Calculated properties

[DD-PBE0 on HSE06 geometries] gallium nitride, complex formed by a substitutional scandium impurity at the gallium site and a substitutional lithium impurity at the gallium site, charge -1, spin 1/2, about C1 symmetry, nucleus: N with 3 Ga at 1.94 to 1.95 Å and 1 Li at 2.36 Å, with the most spin: a_iso(¹⁴N) = 25.9 MHz, ¹⁴N anisotropic hyperfine constant b (A∥ = a + 2b) = 35.0 MHz, e²Qq/h (¹⁴N) = 4.03 MHz, integrated spin magnetization in the atom's Voronoi volume = 0.749 electrons
[ωB97M-V//r2SCAN+rVV10] OH adsorbed on an α-cristobalite SiO2(101) slab carrying 4.9 OCH3 per nm², coverage 0.61 per nm², intact (remark: not checked against measurements; at best metastable, as a reacted form is lower in r2SCAN+rVV10): adsorption energy E_ads (negative = exothermic) = 0.11 eV
[HSE06] monoclinic zirconia, complex formed by a substitutional lanthanum impurity at the zirconium site and a substitutional chlorine impurity at the oxygen site, charge +1, spin 1/2, on the O site with 3 Zr at a mean 2.09 Å, about C1 symmetry, nucleus: Cl with 2 O at 2.35 to 2.68 Å, 3 Zr at 2.49 to 2.97 Å and 1 La at 2.84 Å, part of the defect, 2.35 Å from the atom with the most spin (remark: this charge is never the stable one; the isotropic part lacks core polarization; in a test radical the isotropic part was over 25% off the all-electron value): ³⁵Cl isotropic hyperfine coupling constant = 70.9 MHz, ³⁵Cl dipolar hyperfine constant T (A∥ = a_iso + 2T) = 28.0 MHz
[r2SCAN on r2SCAN+rVV10 geometries] clean m-HfO2(001), surface Hf atom (bonded to 6 O; 0.9 Å below the adsorbate-free surface's top heavy atom) beside intact adsorbed hexafluorobutadiene, coverage 0.95 per nm² (remark: the surface is metastable, as it has a lower form; at best metastable, as a reacted form is lower; a bond of the surface opens): Bader atomic charge q(Hf) in the electronic ground state = 2.64 e, final-state Bader charge of Hf, including the core-hole charge = 2.78 e
[LDA] SrTiO3–SrZrO3 perovskite superlattice with (001) orientation, 3 and 1 cation planes in turn, stress-free, space group Pc, pseudocubic axes a ≤ b, single domain at 0 K and fixed strain (remark: the same calculation in r2SCAN+rVV10 missed its lab check; the cell is polar, so this may be a frozen ferroelectric's response; its symmetry isn't settled; omits the quantum motion that keeps real SrTiO3 non-polar): lower bound on the mean static permittivity = 170, out-of-plane static dielectric constant = 102, lower bound on the static permittivity along a = 210, lower bound on the static permittivity along b = 210, static relative permittivity along the c axis = 102
[r2SCAN] amorphous In-Zn-O with In:Zn = 1:2, Zn atom (bonded to 4 O; 3.22 Å from the defect) at an O vacancy with one H 3.9 Å away (charge -1; as H on metal; the missing O was bonded to 1 In and 3 Zn; the metals nearest to the vacant site are In at 1.7 Å, Zn at 1.8 Å, In at 2.4 Å, In at 2.5 Å and Zn at 3.2 Å) (remark: such values missed their lab check; a learned potential made the glass; it may ionize in a larger cell; metals trap two of the electrons, and in HSE06 such forms are almost never as stable as charge +1; includes a lasting rearrangement of the glass): ⁶⁷Zn quadrupolar coupling constant C_Q = 17.2 MHz, quadrupole asymmetry parameter η = 0.22
[binary-encounter-Bethe (BEB) theory on G0W0 levels//ωB97X-D3(BJ)] gaseous Ir(MeCp)(chd), name: (1,3-cyclohexadiene)(methylcyclopentadienyl)iridium (remark: not checked against measurements): maximum total EI cross section = 39.8 Å², electron energy at the ionization cross section maximum = 69 eV
[r2SCAN] Hf segregant at the Ti-terminated Cu(111)/TiN(111) coincidence interface, substituting on the most open Cu site, one solute atom per 0.66 nm², matched at 4:3 surface cells, rotated by 30°, TiN strained by -2.4% and -2.4% (remark: not checked against measurements; an idealized interface, with no sites tried inside the TiN): E_seg relative to a substitutional site in bulk Cu (negative if bound) = -0.05 eV